* wurtzite GaN (P63mc), Zn on Ga's site next to a vacancy of Ga, net spin 1 μB at charge +1 and 0 μB at charge 0: DD-r2SCAN (remark: the same atoms are lower as another defect) configuration-coordinate difference ΔQ between the q = +1 and q = 0 equilibrium geometries 1.86 amu^½ Å, largest shift in atomic position between the relaxed +1 and 0 charge states 0.13 Å
* monoclinic HfO$_2$, complex of substitutional Si on the Hf site and an O-site vacancy, on the O site with 3 Hf neighbours at a mean 2.08 Å, net spin 0 μB at charge 0 and 1 μB at charge -1: DD-r2SCAN configuration-coordinate difference ΔQ between the q = 0 and q = -1 equilibrium geometries 5.50 amu^½ Å, largest shift in atomic position between the relaxed 0 and -1 charge states 0.64 Å